Simulation summary

PBEsol ΔSCF on r²SCAN+rVV10 geometries run on hydroxylated β-Ga2O3(010), with 5.8 terminal OH and 5.8 bridging OH per nm², surface Ga atom (bonded to 5 O, and to N of the adsorbate; 1.6 Å below the adsorbate-free surface's top heavy atom) beside the adsorbed product of the step O-H* + ZrCp(NMe2)3 → O-Zr(C5H5)(NMe2)2* + HNMe2, coverage 0.73 per nm² (remark: its lab check passed, but had no case like this; its calibration, in a metal, may not carry over; the product may have lower forms) finished: Ga 2p3/2 binding energy (referenced to the vacuum level of the adsorbate-free surface, calibrated to one measured line) = 1121.96 eV
LAK on r²SCAN geometries run on amorphous In-Zn oxide (In:Zn = 2:1), O atom (bonded to 3 In and 1 Zn at 2.02 to 2.34 Å), defect-free, quenched sample 6 (remark: such values missed their lab check; a learned potential made the glass) finished: ¹⁷O quadrupole coupling constant (C_Q) = 4.49 MHz